Within r²SCAN, the (118) surface of TaGa2 [I41/amd] is found to have a work function φ of 4.4 eV.